{"formula": "uncovered (110) face of molybdenum", "case": "gain peak (mostly the C-O stretch of O bonded to C and two Mo; the 3rd highest in wavenumber of 3 such) in the infrared difference spectrum (after less before, reacting groups only, field normal to the surface, 20 cm-1 line width) of the step Ru(dmbd)(CO)3 → Ru(dmbd)(CO)2* + CO* (dmbd = 2,3-dimethylbutadiene), 1.1 nm² cell", "xc": "r2SCAN+rVV10", "remark": "such values missed their lab check in r2SCAN+rVV10; the product may have lower forms", "ν̃_harm [cm⁻¹]": 1111}
{"formula": "ruthenium monoaluminide (RuAl)", "sg": "Pm-3m", "case": "cadmium diffusing by the vacancy mechanism, on Al's site, paired with a vacancy of Al", "xc": "RPBE on r2SCAN geometries", "remark": "not checked against measurements; a structure wasn't relaxed in its final electronic state; an upper bound; activation energies built on it missed their lab check", "activation energy for migration in three dimensions [eV]": 3.26, "E_saddle,max (solute hops) − E_min (solute–vacancy pair) [eV]": 3.16}
{"formula": "alpha-gallium mononitride", "case": "manganese-oxygen pair (Mn_Ga–O_N), charge +1, spin 2, about Cs symmetry, nucleus: Ga with 4 N at 1.94 to 1.98 Å, 3.13 Å from the atom with the most spin, mean of 2 alike", "xc": "r2SCAN on HSE06 geometries", "remark": "the isotropic part lacks core polarization; in a test radical the isotropic part was over 25% off the all-electron value", "gallium-69 contact hyperfine constant [MHz]": 11.0, "dipolar hyperfine coupling T(⁶⁹Ga) (A∥ = A_iso + 2T) [MHz]": 0.64}
{"formula": "diffusion of Zn along the fcc Rh Σ5 (310)[001] symmetric tilt GB", "xc": "PBEsol", "remark": "the same calculation in r2SCAN missed its lab check; may depend on the cell's width", "Zn interstitial(cy) migration barrier along [1-30] [eV]": 0.89}
{"formula": "silver diffusion along the (10-11)[1-210] symmetric tilt grain boundary in hexagonal close-packed ruthenium", "xc": "RPBE", "remark": "the same calculation in r2SCAN missed its lab check", "segregation energy, E_seg, with respect to the most stable bulk site in Ru (negative for attraction) [eV]": -0.31}
{"formula": "F-terminated amorphous Al2O3 (7.2 F nm⁻²)", "case": "surface F atom (bonded to Al, and to Al of the adsorbate; 0.3 Å above the adsorbate-free surface's top heavy atom) beside intact adsorbed AlMe2(OiPr), coverage 0.90 per nm²", "xc": "PBEsol ΔSCF on r2SCAN+rVV10 geometries", "remark": "its lab check passed, but had no case like this; one small patch, and a learned potential made the glass; the surface is metastable, as it has a lower form; a bond of the surface opens", "F 1s core-level binding energy (CLBE, from the surface's pre-adsorption vacuum level, aligned to one measured peak) [eV]": 693.20}
{"formula": "baddeleyite-type hafnium(IV) oxide", "case": "carbon-copper pair (C_O–Cu_i), charge 0, spin 1/2, on the O site with 4 Hf at a mean 2.20 Å, about C1 symmetry, nucleus: Hf with 6 O at 2.04 to 2.25 Å and 1 C at 2.33 Å, 2.33 Å from the atom with the most spin", "xc": "DD-PBE0 on HSE06 geometries", "remark": "hardly checked against measurements for such a metal; the isotropic part lacks core polarization", "isotropic hyperfine coupling constant of ¹⁷⁷Hf [MHz]": 92.1, "dipolar ¹⁷⁷Hf hyperfine coupling constant T (A∥ = a_iso + 2T) [MHz]": 13.6}
{"formula": "In vacancy near the interface of Al2O3 on cation-terminated In0.5Ga0.5As(001)", "case": "3.3 Å into the In0.5Ga0.5As from interface 2, the lower cation-terminated (001) face of In0.5Ga0.5As against Al2O3, at a site bonded to 4 As", "xc": "HSE06", "remark": "one site in one model; one charge is only metastable; includes a wider rearrangement of the stack; the defect moves or rebonds away from this site; this method missed its lab check", "trap energy E_T − E_V for the 0/-1 transition, with respect to the In0.5Ga0.5As valence band [eV]": -0.19, "conduction band minimum of In0.5Ga0.5As minus the (0/-1) charge transition level [eV]": 0.71, "(0/-1) charge transition level above the a-Al2O3 VBM [eV]": 1.72, "E_c − E(0/-1), amorphous Al2O3 [eV]": 3.72}
{"formula": "α-quartz silicon(IV) oxide", "case": "carbon-germanium pair (C_Si–Ge_Si), net spin 1 μB at charge -1 and 0 μB at charge -2", "xc": "r²SCAN", "remark": "one charge is never the lowest (negative U); the same atoms are lower as another defect; such values missed their lab check", "emission FWHM at 0 K for hole capture in charge state -2 [eV]": 0.62}
{"formula": "thermal ALD of ZrAl3 on Al-terminated D023-ZrAl3(110) from ZrCpCl3, then AlH3(N(CH3)3)", "case": "doses: 10 Pa for 2 s then 100 Pa for 10 s, with 5 s purges", "xc": "a mean-field microkinetic model on r2SCAN+rVV10//rev-vdW-DF2 (worse than guessing on published processes)", "remark": "this model missed its lab check; the model has no sink for the precursor's carbon, so any that stays limits growth; the cycles deposit an excess of the co-reactant's metal, with solid Al4C3 favoured; the co-reactant alone keeps depositing its own metal", "net growth per cycle (GPC) of Al at 200 °C [atoms/nm²]": 110000, "net growth per cycle (GPC) of Zr at 200 °C [atoms/nm²]": 0.00}
{"formula": "bare W(110)", "case": "surface W atom (bonded to 10 W, and to Al of the adsorbate; level with the adsorbate-free surface's top heavy atom; one of 3 alike) beside the adsorbed product of the step AlMe* → Al* + Me* (earlier: AlMe3 monomer dissociates at its bond to Me, then the fragment gives Me to the face), coverage 0.88 per nm²", "xc": "PBEsol ΔSCF on r2SCAN+rVV10 geometries", "remark": "its lab check passed, but had no case like this; the product may have lower forms", "W 4f7/2 core-level binding energy relative to E_F (calibrated against one experimental peak) [eV]": 30.99, "W 4f7/2 relative binding energy (substrate line set to zero) [eV]": -0.40}
{"formula": "amorphous InGaZnO4 of low density (4.75 g/cm³)", "case": "In atom (with a share of the trapped electrons; neighbours O at 2.14, 2.22 and 2.27 Å; nearest metal Ga at 3.00 Å; 1.71 Å from the defect) at an O vacancy holding one H (charge -1; as H on metal; the missing O was bonded to 2 In, 1 Ga and 1 Zn; nearest metals In at 1.7 Å, Ga at 2.0 Å, In at 2.4 Å, Zn at 2.7 Å and Zn at 3.4 Å)", "xc": "LAK ΔSCF on r2SCAN geometries", "remark": "not checked against measurements; a learned potential made the glass; it may ionize in a larger cell; metals trap two of the electrons, and in HSE06 such forms are almost never as stable as charge +1; without the cell's charged background, about 0.2 eV higher per unit of positive charge", "In 3d BE shift vs. mean In BE of the defect-free film [eV]": -0.38}
{"formula": "In_Hf near the a-HfO2/a-InGa3Zn2O8 interface", "case": "0.6 Å into the amorphous HfO2 from interface 2, at a site bonded to 6 O", "xc": "HSE06", "remark": "one site in one model; shallow levels aren't counted; includes a wider rearrangement of the stack", "lowest-formation-energy charge state with the Fermi level at the valence band edge of amorphous InGa3Zn2O8 [e]": 1, "charge state of lowest formation energy at the conduction band minimum of amorphous InGa3Zn2O8 [e]": -1}
{"formula": "reaction Ni(CH2CHCH2)(Cp)* → Ni(CH2CHCH)(Cp)* + H* on Ni-terminated δ-Ni2Si(100) (axes b < a < c) precovered with 22.9 Ni per nm²", "case": "1.05 nm² cell", "xc": "r2SCAN+rVV10//rev-vdW-DF2", "remark": "the same calculation in rev-vdW-DF2 missed its lab check on clean surfaces' barriers; the barrier may be too high, as the path starts above the reactants' lowest state; may include the slab's own magnetism; the program warned about an electronic state; it binds differently on the clean surface", "difference in gas-referenced transition-state energy between the covered and clean surfaces (covered − clean) [eV]": -0.52}
{"formula": "the aqueous cleavage of the Si-N bond of Si(OH)3-NHSiH3 (a cluster model of silicon nitride) by acid hydrolysis with H3O⁺", "case": "no further explicit waters, etchant at 1 mol/L, associative path", "xc": "ωB97M-V/SMD//B3LYP-D4", "remark": "this method missed its lab check; no saddle was found, so a constrained structure stands in for it; with so few waters the separated reactants lie too high, so the etchant seems too reactive", "ΔG‡(TS1) vs. separated reactants (Si–O formation, 25 °C) [kJ/mol]": -25.5}
{"formula": "bare Al(111)", "case": "ordered monolayer of the phosphonic acid C11H25O3P (R-PO(OH)2 → RPO3H* + ½ H2, R = undecyl), 4.84 molecules per nm², 1 per cell", "xc": "optB88-vdW on rev-vdW-DF2 geometries", "remark": "not checked against measurements; a thicker slab binds a little more weakly", "reaction energy per molecule relative to the uncoated surface and gas-phase molecules (negative = favorable) [eV]": -3.82}
{"formula": "HfZrO4", "sg": "Pc", "case": "Sc on Hf's site next to W on Hf's site, polar orthorhombic phase, Hf and Zr in alternate (001) planes, charge 0, spin 1/2, about C1 symmetry, nucleus: O with 1 W at 1.96 Å, 2 Zr at 2.13 to 2.23 Å and 1 Sc at 2.49 Å, 1.96 Å from the atom with the most spin", "xc": "DD-PBE0 on HSE06 geometries", "¹⁷O isotropic hyperfine coupling constant [MHz]": 2.19, "electron–nuclear dipolar coupling constant T for ¹⁷O (A∥ = A_iso + 2T) [MHz]": -4.26, "¹⁷O quadrupolar coupling constant C_Q [MHz]": -2.51, "atomic spin population (Voronoi partitioning) [electrons]": 0.024}
{"formula": "a-GaZnO (Ga:Zn = 1:5)", "case": "Zn atom (bonded to 4 O; 3.04 Å from the defect) at an O vacancy holding two H (charge +2; as one H on metal and a hydroxyl; the missing O was bonded to 4 Zn; nearest metals Zn at 1.9 Å, Zn at 1.9 Å, Zn at 2.3 Å, Zn at 2.9 Å and Zn at 3.1 Å)", "xc": "HSE06 on r2SCAN geometries", "remark": "such values missed their lab check; a learned potential made the glass", "C_Q(⁶⁷Zn) [MHz]": 20.0}
{"formula": "a single Ta adatom at a B step (with a triangular microfacet) of Os(0001)", "xc": "transition-state theory on r2SCAN+rVV10", "remark": "this method missed its lab check on barriers", "ledge-diffusion hop rate per path along the step bottom at 25 °C [s⁻¹]": 0.00020, "ledge-diffusion hop rate per path along the step bottom at 100 °C [s⁻¹]": 0.33, "ledge-diffusion hop rate per path along the step bottom at 250 °C [s⁻¹]": 1500, "ledge-diffusion hop rate per path along the step bottom at 400 °C [s⁻¹]": 160000}
{"formula": "GaSb(110) (clean surface)", "case": "etch step HF(g) → F (on 1 Ga) + H (on 1 Sb) (HF splitting its H-F bond, starting over Ga and Sb), 1.58 nm² cell", "xc": "HSE06-D3(BJ)//r2SCAN+rVV10", "remark": "its k-points omit Γ, so the gap may be too wide", "theoretical electronic band gap of the thin slab prior to the step, with surface states included [eV]": 1.66, "HOMO level of the slab before the etch step (E_vac = 0) [eV]": -5.24, "vacuum-referenced lowest unoccupied eigenvalue of the slab prior to the step [eV]": -3.57, "theoretical transition-state bandgap of the thin slab with surface states [eV]": 1.59, "theoretical E_gap (thin slab, incl. surface states, products adsorbed) [eV]": 1.59}
{"formula": "diamond-cubic Ge", "sg": "Fd-3m", "case": "In on Ge's site next to a vacancy of Ge, in its lowest form at each charge", "xc": "HSE06", "defect relaxation volume in charge state -2 at E_F = E_VBM [Å³]": -14.4, "ΔV_rel (q = -2, E_F = E_C) [Å³]": -30.6, "(dE_f/dε_∥)_min over orientations, (001) biaxial strain, tension positive, q = -2, E_F = E_VBM [meV/%]": 64, "maximum dE_f/dε over defect orientations for biaxial tensile strain in the (001) plane, q = -2, E_F at the VBM [meV/%]": 95, "lowest slope of formation energy vs. tensile strain among defect orientations, uniaxial stress along [110], charge -2, Fermi level at the valence band maximum [meV/%]": -51, "upper limit over orientations of the formation energy vs. tensile strain slope, uniaxial stress along [110], charge -2, Fermi energy at the valence band edge [meV/%]": 113}
{"formula": "decomposition of surface-bound CHNH to surface-bound HCN and hydrogen adatom on Pt(111)", "xc": "rev-vdW-DF2", "remark": "not checked against measurements", "reaction energy relative to isolated adsorbed species, without coadsorbate interactions [eV]": 0.52}
{"formula": "gaseous POI2", "case": "name: diiodooxophosphorus", "xc": "binary-encounter-Bethe (BEB) theory on G0W0 levels//ωB97X-D3(BJ)", "remark": "not checked against measurements", "electron-impact TICS at 70 eV [Å²]": 15.0, "electron-impact TICS at 100 eV [Å²]": 14.0, "electron-impact TICS at 200 eV [Å²]": 10.6, "electron-impact TICS at 500 eV [Å²]": 5.94, "electron-impact TICS at 1000 eV [Å²]": 3.54}
{"formula": "solid Re(C6H5O)(CO)3 (C6H5O has SMILES [O-]C=C1C=CC=C1)", "case": "molecular crystal, space group P21/c, 4 formula units per primitive cell", "xc": "rev-vdW-DF2", "remark": "this method missed its lab check on differences between like compounds; this functional's sublimation energies depend on the pseudopotentials", "magnitude of the static lattice energy (vibrations neglected) [kJ/mol]": 107.4, "sublimation enthalpy ΔH_sub at 298 K [kJ/mol]": 101.4, "energy required to separate the crystal into isolated molecules frozen at their crystal geometry [kJ/mol]": 109.2, "molecular relaxation energy (gas-phase minimum minus isolated molecule at its crystal geometry) [kJ/mol]": -1.9}